{"compound": "reduced-density amorphous InGaZnO4 (ρ = 5.53 g cm⁻³)", "system": "O atom (bonded to 1 In, 1 Ga and 1 Zn; 2.79 Å from the defect) at an O vacancy holding one H (charge -1; as H on metal; the missing O was bonded to 4 In; nearest metals In at 1.9 Å, In at 2.0 Å, In at 2.5 Å, In at 2.7 Å and Ga at 3.6 Å)", "method": "r²SCAN", "remark": "such values missed their lab check; a learned potential made the glass; metals trap two of the electrons, and in HSE06 such forms are almost never as stable as charge +1; includes a lasting rearrangement of the glass", "¹⁷O NMR quadrupolar coupling parameter C_Q [MHz]": 4.92, "EFG asymmetry parameter η": 0.41}